[LDA] hexagonal Rh (No. 194), (0001) plane strained biaxially by +2%, remaining dimensions unchanged: density of states within about 0.2 eV of the Fermi level = 1.523 states/eV per atom, mean Fermi velocity = 4.013 10⁵ m/s, energy relative to the unstrained cell = 23.25 meV/atom, mean in-plane stress, positive in tension = 12.97 GPa
[PBEsol on HSE06 bands+SOC] delafossite AgInO2: hole mobility at 300 K (in the basal plane) = 17.27 cm²/(V s), hole mobility at 300 K (along c) = 13.37 cm²/(V s), hole mobility at 300 K (along the stress) = 17.27 cm²/(V s), hole mobility at 300 K (across the stress, on average) = 15.32 cm²/(V s)